rev-vdW-DF2 predicts that the band of the Ge-H stretch of GeH bonded to Ge and two Si (one mode per cell) at the reacting site after the step H2O(g) → OH* + H* (at the two atoms of one dimer (bare Ge and bare Ge)) on (2×1) Si(001) with H termination everywhere else (2.4 nm² cell) (remark: the product may have lower forms) has a harm. freq. of 1980 cm⁻¹.
GGA-PBEsol gives the band of the antisymmetric Si-O stretch of O bonded to two Si (one mode per cell) at the reacting site after the step O-H* + SiH2I2 → O-SiH2I* + HI on amorphous SiO2 surface carrying 4.1 × 10¹⁴ OH/cm² (1.5 nm² cell) (remark: such values missed their lab check in r2SCAN+rVV10; one small patch, and a learned potential made the glass; the product may have lower forms) a harm. freq. of 1130 cm⁻¹.
rev-vdW-DF2 gives the band of the Hf-O stretch of O bonded to C and Hf (mixed with the torsion of NH2 bonded to Si; one mode per cell) at the reacting site after the step N-H* + Hf(MeCp)2Me(OMe) → N-Hf(MeCp)2(OMe)* + CH4 on β-Si3N4(0001) with NH2 and NH coverages of 6.0 and 6.0 nm⁻² (1.5 nm² cell) (remark: such values missed their lab check in r2SCAN+rVV10; the product may have lower forms; less sure, as it couples to atoms that were held) a harm. freq. of 441 cm⁻¹.
HSE06 at r²SCAN's lattice gives C on O's site next to Sc on Hf's site in monoclinic HfO2 [P21/c] (charge +2, at a 3-fold site of O, C1 symmetry, local vibrational mode: the highest of 2, mainly a stretch of O-C) (remark: its lab check passed, but had no case like this) a harm. freq. of 1130 cm⁻¹.
rev-vdW-DF2 gives the band of the rock of CH3 bonded to Si (the 3rd highest in wavenumber of 3 such; one mode per cell) at the reacting site after the step Si-H* + SiMe3(NMe2) → Si-SiMe3* + HNMe2 on 4H-SiC(0001), with one H on each top Si atom (1.0 nm² cell) (remark: the product may have lower forms) a harm. freq. of 675 cm⁻¹.
GGA-PBEsol gives the band of the umbrella of CH3 bonded to N (2 modes per cell) at the reacting site after the step SiMe3(NMe2) → SiMe3* + NMe2* on bare α-Al2O3(0001) (1.4 nm² cell) (remark: such values missed their lab check in r2SCAN+rVV10; the product may have lower forms) an intensity-weighted band centre (harmonic) of 1371 cm⁻¹.